DFT results

Task: estimate the r2SCAN+rVV10 result for the ML MoS2/ML Ga2S3 vdW heterostructure (Ga2S3 in the polar α-In2Se3 phase) (MoS2 (2×2) rotated 30° on the four-coordinate face of the polar monolayer (√3×√3), the latter strained to match and polarized toward the interface) (remark: not checked against measurements).
Answer: VBO (MoS2 − polar layer) -0.253 eV, MoS2 VBM vs. vacuum below the polar layer -7.526 eV, conduction band discontinuity, Ec(MoS2) − Ec(polar layer) -0.670 eV and E_CBM(MoS2) − E_vac(below the polar layer) -5.838 eV